amorphous GaZnO_x (Ga/Zn = 1/1), Zn atom (neighbours O at 1.92, 2.02 and 2.19 Å; nearest metal Zn at 2.78 Å; 2.73 Å from the defect) with the most spin in its sphere at an O vacancy holding one H (charge 0; as H on metal; the missing O was bonded to 1 Ga and 3 Zn; nearest metals Zn at 1.7 Å, Zn at 2.0 Å, Ga at 2.2 Å, Zn at 2.7 Å and Zn at 3.0 Å)
functional: DFT (r2SCAN)
remark: a learned potential made the glass; it may ionize in a larger cell; this form is never the stable one in HSE06
s-like net spin within the atom's PAW radius: 0.082 electrons
p spin population ρp inside the atom's PAW sphere: 0.050 electrons
d spin density integrated over the atom's PAW sphere: 0.005 electrons

initially bare monoclinic HfO2(-111), then modified (O replaced by S: 0.8 per nm²), recoil ejection of Hf from the surface, kick along the outward normal to the Hf atom, which has 5 Hf-O and 1 Hf-S bonds to the surface and lies 1.13 Å below the highest atom, 1.31 nm² cell at 0 K
functional: r2SCAN molecular dynamics
remark: not checked against measurements; it passes close to another atom; from the kinematics of one elastic head-on hit from behind, so not a sputtering threshold
E_min for He ions to deliver the threshold recoil: 202 eV
E_min for Ne ions to deliver the threshold recoil: 47.4 eV
E_min for Ar ions to deliver the threshold recoil: 29.0 eV
E_min for Kr ions to deliver the threshold recoil: 19.9 eV
E_min for Xe ions to deliver the threshold recoil: 17.7 eV
min. e-beam energy for threshold recoil: 793 keV

I/TiN(100) with 2.8 I atoms nm⁻² adsorbed on the originally clean surface, reaction 1/2 I2(g) → I(surface), 0.71 nm² slab cell
functional: r2SCAN+rVV10
remark: not checked against measurements
mean ΔE_rxn from zero up to this coverage: -1.96 eV
average reaction energy from 1.4 per nm² to this coverage: -1.80 eV

bare Si0.5Ge0.5(100), with buckled dimers (p(2×2)), surface Ge atom (bonded to 2 Si and Ge, and to Si of the adsorbate; 0.4 Å below the adsorbate-free surface's top heavy atom) beside reacted Si2H6 (split into SiH3 (on Si) and SiH3 (on Ge)), coverage 0.82 per nm²
functional: r2SCAN+rVV10
remark: one random arrangement of the alloy; other products may be lower
length of the shortest germanium–silicon bond: 2.42 Å
longest Ge–Si bond: 2.46 Å
Ge-Ge bond distance: 2.46 Å
Ge(surface)-Si(adsorbate) bond distance: 2.37 Å

adsorbate-free Ru(10-10) surface, ordered monolayer of the amine C4H11N (R-NH2 → RNH2*, R = butyl)
functional: rev-vdW-DF2
remark: this kind of calculation missed its lab check
preferred areal density based on per-molecule energy (3.49 versus 4.36): 3.49 molecules/nm²

wurtzite GaN with Ca on 16.7% of the cation sites and Nb on 8.33% of the cation sites, stress-free, one quasi-random Ga36Ca8Nb4N48 cell
functional: DFT (PBEsol)
remark: the same calculation in HSE06 missed its lab check
theoretical band-gap energy (counting any defect levels): 1.29 eV

non-crystalline In–Ga–Zn oxide with [In]:[Ga]:[Zn] = 2:3:1, O atom (bonded to 1 In and 2 Ga; 3.94 Å from the defect) at an O vacancy (charge +2; the missing O was bonded to 2 In and 2 Zn; nearest metals In at 1.8 Å, Zn at 2.0 Å, Zn at 2.3 Å, In at 3.0 Å and Ga at 3.3 Å)
functional: DFT (r2SCAN)
remark: not checked against measurements; a learned potential made the glass; without the cell's charged background, about 0.2 eV higher per unit of positive charge; with the core hole its sign may differ
O 1s binding energy shift without final-state effects, relative to the O average in the defect-free film: -0.27 eV
initial-state contribution to the O 1s binding energy shift, referenced to the same atom with no defect present: -0.55 eV

one Se atom on free-standing monolayer h-BN with a Stone-Wales defect, the relaxed defect's two sides differ, and one is called the upper, where it lands from above
functional: r2SCAN+rVV10
remark: the atom heals the defect
maximum guest harmonic frequency in the rigid-sheet approximation: 266 cm^-1
frozen-sheet ν̃_harm of the 2nd highest guest mode: 191 cm^-1
fixed-sheet ν̃_harm of the 3rd highest guest mode: 114 cm^-1